| Formula | Symmetry | System | Method | Remark | Result |
|---|---|---|---|---|---|
| Ca2NF | R-3m | - | r²SCAN | without LO-TO splitting | highest-frequency Γ mode without LO–TO splitting 487 cm⁻¹ |
| Pb3SnSeTe3 | P4/mmm | - | HISS+SOC | - | calculated band gap E_g 0.43 eV |
| rock-salt calcium oxide | Fm-3m | -1% (111) biaxial strain | GGA-PBEsol | - | strain-induced change in total energy 2.351 meV atom⁻¹; half-trace of the in-plane stress tensor (compression negative) -2.527 GPa |
| CsKSbF6 | P3m1 | same cell size and shape as CsKBiF6 | HSE | - | calculated band gap E_g 0.00 eV |
| RuCo2NiSi8 | P4/mmm | +2% (001) biaxial strain | PET-OMat-S (machine-learned potential) | - | volume per atom 13.8 Å³/atom |
| ordered Ba0.5Sr0.5PtGa | P-3m1 | - | GGA-PBEsol | - | elastic constant C33 66.42 GPa; elastic constant C44 15.94 GPa; direction-averaged Drude plasma frequency 4.552 eV; unscreened plasma energy in the basal plane 5.228 eV; c-axis Drude plasma frequency 2.737 eV; direction-averaged ρλ 16.96 10⁻¹⁶ Ω m² |
| EuInAlGe2 | P3m1 | - | r²SCAN | - | heat of formation -0.44 eV per atom |
| KAlSbH | R3m | - | PBEsol+SOC | - | calculated band gap E_g 1.49 eV |